Calculated properties

Within r2SCAN+U, CaV₂O₆ (calcium metavanadate) [C2/m] is found to have an electronic dielectric constant of 3.73, a wavenumber of the softest optical phonon of 114 cm-1, a highest zone-centre vibrational frequency including the LO shift of 1052 cm-1, a largest principal refractive index of 2.06 and a maximum principal value of the vanadium Born effective charge tensor of 5.79 e.